First-principles data

BEEF-vdW predicts that PdPtZr2 [Amm2] has a cell volume per atom of 19.5 Å³/atom.